Cd₃K₇O₈Rb₃ (Cm) by r2SCAN meta-GGA -> volume 20.4 Å³/atom